{"formula": "thallium zirconium fluoride (Tl2ZrF6)", "sg": "P-3m1, #164", "xc": "HISS", "calculated E_gap [eV]": 6.43}
{"formula": "gallium phosphide (GaP)", "sg": "I4mm, #107", "xc": "mBEEF", "calculated E_gap [eV]": 0.00, "lab value": "GaP (phase not stated): band gap 2.2 eV (indirect (apparently), absorption edge, optical absorption)"}
{"formula": "indium gallium phosphide (InGa2P3)", "sg": "I-4m2, #119", "case": "(001) plane strained biaxially by -1.2%", "xc": "PBEsol+D3", "calculated E_gap [eV]": 1.24}
{"formula": "indium phosphide (InP)", "sg": "Cmc21, #36", "xc": "GGA-PBEsol", "calculated E_gap [eV]": 0.62, "lab value": "InP (phase not stated): band gap 1.35 eV (direct, unstrained)"}
{"formula": "cesium lithium gallium sulfide (CsLiGa2S4)", "sg": "I-4, #82", "xc": "PBE0", "calculated E_gap [eV]": 3.86}
{"formula": "SrCu3Si2", "sg": "P6/mmm", "xc": "HISS", "calculated E_gap [eV]": 0.00}
{"formula": "Te2Se", "sg": "R3m, #160", "xc": "r2SCAN+D4", "calculated E_gap [eV]": 0.61}
{"formula": "strontium titanium fluoride (SrTiF5)", "sg": "C2/c, #15", "case": "6 GPa", "xc": "r2SCANh", "calculated E_gap [eV]": 2.48}
{"formula": "F", "sg": "Fmmm, #69", "case": "3 GPa", "xc": "RS-DDH", "calculated E_gap [eV]": 9.76}
{"formula": "TlAsF6", "sg": "R-3", "case": "+3% biaxial strain in the (11-20) plane, other dimensions held", "xc": "r2SCANh", "calculated E_gap [eV]": 6.40}
{"formula": "In2CuAgSe3S", "sg": "P1, #1", "xc": "HSE", "calculated E_gap [eV]": 0.97}
{"formula": "BaPdO3", "sg": "C2/m", "xc": "PBEsol0", "calculated E_gap [eV]": 3.91}
{"formula": "rubidium cadmium hydride (Rb3CdH5)", "sg": "I4/mcm, #140", "case": "(001) plane strained biaxially by +2.4%", "xc": "r2SCAN+D4", "calculated E_gap [eV]": 3.60}
{"formula": "zinc cadmium sulfide (ZnCdS2)", "sg": "I-42d, #122", "xc": "vdW-DF", "calculated E_gap [eV]": 1.44}
{"formula": "rubidium calcium magnesium antimonide (Rb2CaMgSb2)", "sg": "P-4m2, #115", "xc": "HSE", "calculated E_gap [eV]": 1.77}
{"formula": "Sr2PtZn3 intermetallic", "sg": "R-3m, #166", "xc": "HSE", "calculated E_gap [eV]": 0.00}